Calculations on Ge₆SiC₅ in #8 (under 12 GPa) with SevenNet-0 (machine-learned potential) (remark: doubtful: it relaxed to a cell whose proportions differ from the given one's by over 8%) yield a volume per atom of 12.2 A^3/atom.
Measurements on unstrained ZnGeN2 (orthorhombic, Pna21) find a band gap of 3.3 eV (direct). With HSE06@PBE, we obtain for ZnGeN2 in R-3m (+1% biaxial strain in the (10-10) plane) a theoretical minimum direct band gap of 1.884 eV.
With PBE, we obtain for palladium nickel silicide (PdNiSi₂) in #99 a DOS near EF (about ±0.2 eV) of 0.284 states/eV per atom and a Fermi velocity averaged over the Fermi surface of 6.231 10⁵ m/s.
Calculations on palladium nickel sulfide (PdNiS₂) in #25 with PET-OMat-S (machine-learned potential) yield a K0 of 97 GPa.
With r²SCAN, we obtain for LiBS₂ (lithium metathioborate) in #156 (+2% [0001] uniaxial strain) (remark: doubtful) a reciprocal of the direction-averaged inverse hole effective mass of 0.887 m₀.
Calculations on Pb₇S₂Se₅ in #166 with PBEsol (remark: doubtful) yield a reciprocal of the direction-averaged inverse hole effective mass of 0.113 m₀.
Calculations on SnGe₂Te₃ in #1 with PBE yield a volume per atom of 30.0 A^3/atom.
With PBE, we obtain for titanium cobalt palladium germanide (Ti₃CoPd₂Ge₃) in #38 ([010], [001] shear strain component = +2.25%) a DOS near EF (about ±0.2 eV) of 0.779 states/eV per atom, a total energy per atom referenced to zero strain of 1.698 meV atom⁻¹ and a shear stress component of 1.590 GPa.
Calculations on Hg3ZnSe4 in P3m1 with PBE yield a theoretical bandgap of 0.00 eV.
With PBE, we obtain for indium gallium oxide (In₃GaO₆) in #146 (-1.2% [0001] uniaxial strain) a volume per atom of 12.2 A^3/atom.
With SevenNet-l3i5 (machine-learned potential), we obtain for ε-iron monosilicide in #198 a lowest zone-centre optic mode frequency (negative when imaginary) of 139.3 1/cm.
With rev-vdW-DF2, we obtain for NbReSSe₃ in #156 a theoretical bandgap of 0.00 eV.
With optB88-vdW, we obtain for TiMoSe₂Te₂ in #187 a volume per atom of 24.9 A^3/atom.
Calculations on marcasite-type iron diselenide (biaxially strained by +2% in the (010) plane) with LDA+U (remark: without LO-TO splitting) yield a highest optical phonon frequency at Γ of 334 1/cm.
With HSE06@PBE, we obtain for magnesium zinc oxide (MgZn₅O₆) in #157 a theoretical bandgap of 2.86 eV.
Calculations on potassium scandium cobalt oxide (KScCo₂O₆) in #123 with MACE-MPA-0 (machine-learned potential) yield a volume per atom of 10.7 A^3/atom.